Calculations on CaYGa₂Al₂ [P3̄m1, No. 164] with r2SCAN yield a computed band gap Eg of 0.0 eV.
With r2SCAN+rVV10, we obtain for Cs₃Pr₂YSe₆ [C2/m, No. 12] a volume per atom of 34 A^3/atom.
Calculations on CaAuZn₂Sn [I4mm, No. 107] with r2SCAN yield a single-crystal elastic constant C11 of 87.8 GPa, a single-crystal elastic constant C12 of 44.0 GPa, a single-crystal elastic constant C13 of 65.7 GPa, a single-crystal elastic constant C33 of 98.1 GPa, a single-crystal elastic constant C44 of 15.2 GPa and a single-crystal elastic constant C66 of 16.5 GPa.
Calculations on IrPt₂Zn₄ [Cmmm, No. 65] with r2SCAN yield a DOS(EF) (with SOC) of 0.28 per eV per atom and a cohesive energy Ec including the spin-orbit interaction of 3.60 eV atom⁻¹.
With r2SCAN+rVV10 shifted to the HSE06 gap, we obtain for Ge(SO4)2 [C2/c] a refractive index (589 nm, nearly ⊥ bc plane) of 1.60, a refractive index at 589 nm at 6° to the c axis of 1.66 and a refractive index nb at 589 nm of 1.67.
With r2SCAN, we obtain for Ba₄Pt₂Au [I4̄2d, No. 122] a DOS(EF) (with SOC) of 0.50 per eV per atom.
Calculations on LaAuS₂ [Pnnm, No. 58] with r2SCAN+rVV10 yield a single-crystal elastic constant C44 of 22.8 GPa, a single-crystal elastic constant C55 of 11.0 GPa and a single-crystal elastic constant C66 of 45.7 GPa.
Calculations on NiAlIrO₆ [P3̄1c, No. 163] with r2SCAN+U yield an absolute local spin moment on Ni including SOC of 1.62 μB, an absolute local spin moment on Ir including SOC of 0.60 μB and a spin contribution to the total magnetic moment with SOC of 0.34 μB per formula unit.
Calculations on IrCu₂Zn₆ [P3̄m1, No. 164] with r2SCAN yield a Zn–Zn nearest-neighbor distance of 2.48 angstrom, a shortest Cu–Zn bond length of 2.51 angstrom and a shortest Ir–Zn bond length of 2.58 angstrom.
With r2SCAN, we obtain for TiNi₂Pt [Cmcm, No. 63] a CIELAB lightness L* of 84, a CIELAB red-green coordinate a* of 2, a b* coordinate in CIELAB colour space of -1 and a C* value in CIELAB color space of 2.
With r2SCAN, we obtain for BaSr2Cu3O6 [P4/mmm] an enthalpy of formation of -1.8 eV atom⁻¹.
Calculations on KTlSeO₃ [P3̄m1, No. 164] with r2SCAN yield a mean atoms-in-molecules (AIM) basin volume for K of 18.6 Å3, a mean atoms-in-molecules (AIM) basin volume for Tl of 30.1 Å3, a mean atoms-in-molecules (AIM) basin volume for Se of 18.5 Å3 and a mean atoms-in-molecules (AIM) basin volume for O of 16.7 Å3.
With r2SCAN, we obtain for BaAg₂AlF₈ [P1̄, No. 2] a band gap pressure coefficient of 18.8 meV/GPa, a computed ∂Eg/∂(ln V) of -0.77 eV, a computed volume deformation potential of the minimum direct band gap of -0.84 eV, a d ln μ/d ln V of the magnetic moment μ of 0.00 and a hydrostatic bulk modulus of 40.9 GPa.
With r2SCAN, we obtain for Zr5Ru6Sn [Immm] a wavelength of the dip in R(λ) of 510 nm and a reflectance R(λ_dip) of 49 %.
Calculations on TiVW₆ [P4/mmm, No. 123] with r2SCAN yield an absorptive part of the interband relative permittivity at 3 eV of 18 and an absorptive part of the interband relative permittivity at 5 eV of 22.
Calculations on Cu₂CdSnTe₃S [Cm, No. 8] with r2SCAN+rVV10 yield an E(VB) − E(VB−1) of 0.03 eV.
Calculations on LaMn₂C₂ [Fddd, No. 70] with r2SCAN yield a Drude plasma energy ħΩ_p of 2.07 eV, an rms Fermi velocity ⟨v_F²⟩^(1/2) of 2.13 ×10⁵ m/s, a resistivity–mean free path product (ρλ) of 26.4 ×10⁻¹⁶ Ω m², a lowest Drude plasma frequency of 1.87 eV, a plasma frequency along the direction where it is highest of 2.19 eV and a figure of merit ρλ along the optimal transport axis of 23.6 ×10⁻¹⁶ Ω m².
Calculations on Cr₂ZrSbO₈ [Cmmm, No. 65] with r2SCAN+U yield a Drude plasma energy ħΩ_p of 1.29 eV, an rms Fermi velocity ⟨v_F²⟩^(1/2) of 1.52 ×10⁵ m/s, a resistivity–mean free path product (ρλ) of 48.6 ×10⁻¹⁶ Ω m², a lowest Drude plasma frequency of 0.99 eV, a plasma frequency along the direction where it is highest of 1.50 eV and a figure of merit ρλ along the optimal transport axis of 36.2 ×10⁻¹⁶ Ω m².
With r2SCAN+rVV10, we obtain for Ba2Ga2As2P [C2/m] a volume-normalised absorption cross-section of a small spherical particle in water over 400–700 nm of 11 μm²/μm³ and a volume-normalised absorption cross-section of a small spherical particle in water over 700–1350 nm of 5.2 μm²/μm³.
With r2SCAN, we obtain for Mg₂Mn₃VS₈ [C2/m, No. 12] an elastic shear modulus of 25.4 GPa, an elastic modulus of 68.3 GPa, a transverse contraction ratio of 0.34, a crystallographic density Dx of 3.18 g/cm3, a hydrostatic bulk modulus of 72.5 GPa and an AU of 1.6.
With r2SCAN, we obtain for PbTi₂O₅ [Pmmn, No. 59] an elastic shear modulus of 36.7 GPa, an elastic modulus of 89.9 GPa, a transverse contraction ratio of 0.23, a crystallographic density Dx of 5.78 g/cm3, a hydrostatic bulk modulus of 29.0 GPa and an AU of 5.4.
With r2SCAN, we obtain for MgPdZn [Imma, No. 74] a resistivity–mean free path product along the worst axis of 26.8 ×10⁻¹⁶ Ω m².
Calculations on ordered Na₀.₆Li₀.₄I₀.₆Br₀.₄ [I4/mmm, No. 139] with r2SCAN+rVV10 yield a CBM effective mass of 0.33 m0.
With r2SCAN+U+rVV10, we obtain for KAgFe2Cl8 [P-3m1] a K 3p orbital occupancy per atom of 6.0, a band center ε_3p − E_VBM of occupied K states of -11.97 eV, an Ag 4d orbital occupancy per atom of 9.9, a band center ε_4d − E_VBM of occupied Ag states of -1.67 eV, a Fe 3d orbital occupancy per atom of 5.8 and a band center ε_3d − E_VBM of occupied Fe states of -5.73 eV.